First-principles data

When trigonal RuTi2O6 in #149 (+1.5% biaxial strain in the (0001) plane) is calculated with BLYP, the net spin moment is 0.21 μB/atom.

When hexagonal Sc5Ge3 in #193 (+3% biaxial strain in the (0001) plane) is calculated with r2SCAN+SOC, the energy relative to the unstrained structure is 25.87 meV per atom and the mean in-plane normal stress in the tension-positive convention is 6.466 GPa.

We ran SCAN+rVV10 on tetragonal Fe7InCN in #129 (remark: doubtful: it includes the strain energy of another functional's geometry) and found that its ΔE vs. F-43m order is -4.810 meV per atom.

When Co2N in Pbcn is calculated with DFT (PBEsol), the E_f is -0.05 eV/atom.

When SnGe5N8 in F-43m is calculated with HSE06 hybrid DFT, the single-crystal elastic constant C44 is 216.3 GPa, the Hill-averaged Poisson ratio is 0.240, the calculated Vickers hardness (empirical relation) is 23.11 GPa, the isotropic aggregate VP is 8.119 km/s, the transverse sound velocity vt of the polycrystalline aggregate is 4.746 km/s and the θD from elastic constants is 718.6 K.

We ran PBEsol+DMFT on CaCu2O3 in Cmmm and found that its highest long-lived on-site d-electron moment in the paramagnetic (PM) phase is 0.788 μB and its largest equal-time local magnetic moment of any d shell is 0.918 μB.

When monoclinic SBr3 in #8 is calculated with PET-OMAD-S+D3(BJ) (machine-learned potential), the cell volume per atom is 26.2 Å³/atom.

When orthorhombic SrMnIrAs2 in #22 (-0.8% uniaxial strain along [001]) is calculated with PBEsol+DMFT, the highest long-lived on-site d-electron moment in the paramagnetic (PM) phase is 2.423 μB and the largest equal-time local magnetic moment of any d shell is 2.901 μB.

When rhombohedral CsLiTlBi in #160 is calculated with DFT (PBEsol), the CBM effective mass is 0.25 m0.

When tetragonal Co5Pd in #123 (+3% biaxial strain in the (110) plane) is calculated with DFT (PBEsol), the cell parameter a is 2.532 Å, the c-axis lattice parameter is 10.70 Å, the calculated density is 9.731 g/cc, the average nearest-neighbour interatomic distance is 2.431 Å, the d_min(Pd–first shell) is 2.532 Å and the longest Pd–X distance (X = first-shell neighbor) is 2.700 Å.

When monoclinic ordered PbSn3Se3.5S0.5 in #8 is calculated with HSE06 hybrid DFT, the calculated minimum direct energy gap is 1.156 eV.

We ran r2SCAN meta-GGA on monoclinic Ag2ZnSnS3Te in #8 and found that its CBM effective mass is 0.11 m0.